Calculated properties

| formula | case | method | remark | mean energy of the majority-spin Mo d level in the conduction band relative to the VBM [eV] | Ed,min − EV for the majority-spin Mo d level in the conduction band [eV] | top of the majority-spin Mo d level in the conduction band above the valence band edge [eV] | fractional occupation of the majority-spin Mo d level in the CB [%] | Mo site-projected fraction of the majority-channel Mo d-like CB states [%] |
|---|---|---|---|---|---|---|---|---|
| α-Ga2O3 (R-3c) with Mo on 3.12% of the Ga sites (1.3×10²¹ cm⁻³) | periodic array of neutral dopants, at the undoped r2SCAN lattice, no spin-orbit coupling | TASK on r2SCAN geometries | not checked against measurements | 7.09 | 6.95 | 7.17 | 0.0 | 55 |